TiNbAl2 (P4/mmm), 1 + 1 superlattice / r²SCAN / elastic constant C33 209.9 GPa / elastic constant C44 123.4 GPa / Poisson's ratio (Hill) 0.271 / longitudinal sound speed in the polycrystalline material 6.907 km/s / polycrystalline shear wave velocity 3.872 km/s / Debye temperature from elastic wave velocities 505.3 K